Formula, Symmetry, Theory, Result
PdNi3TiZrHfAs4, Pm, DFT (r2SCAN), mean Bader basin volume (Hf) 13.6 Å³; mean Bader basin volume (Zr) 13.4 Å³; mean Bader basin volume (Ti) 10.3 Å³; mean Bader basin volume (Ni) 13.1 Å³; mean Bader basin volume (Pd) 17.7 Å³; mean Bader basin volume (As) 20.4 Å³
Sn2Pd9Te, P4/mmm, DFT (r2SCAN), mean Bader basin volume (Pd) 16.1 Å³; mean Bader basin volume (Sn) 15.5 Å³; mean Bader basin volume (Te) 19.4 Å³
C5H6O3, P21/c, r2SCAN+rVV10, mean Bader basin volume (C) 7.8 Å³; mean Bader basin volume (H) 5.3 Å³; mean Bader basin volume (O) 17.4 Å³
CrCo2Ni6, Fmmm, DFT (r2SCAN), mean Bader basin volume (Cr) 9.7 Å³; mean Bader basin volume (Co) 10.7 Å³; mean Bader basin volume (Ni) 11.0 Å³
C8H12N2O6, P21, r2SCAN+rVV10, mean Bader basin volume (C) 7.6 Å³; mean Bader basin volume (H) 4.4 Å³; mean Bader basin volume (O) 16.5 Å³; mean Bader basin volume (N) 12.5 Å³
PtRhSr4, C2/c, DFT (r2SCAN), mean Bader basin volume (Sr) 25.8 Å³; mean Bader basin volume (Rh) 40.2 Å³; mean Bader basin volume (Pt) 51.0 Å³
Zr4Si3Sb5, P-4m2, DFT (r2SCAN), mean Bader basin volume (Zr) 14.8 Å³; mean Bader basin volume (Si) 20.1 Å³; mean Bader basin volume (Sb) 27.2 Å³
C16H20CoN14S2, P-1, r2SCAN+rVV10, mean Bader basin volume (Co) 9.2 Å³; mean Bader basin volume (C) 8.7 Å³; mean Bader basin volume (N) 13.6 Å³; mean Bader basin volume (H) 6.1 Å³; mean Bader basin volume (S) 33.7 Å³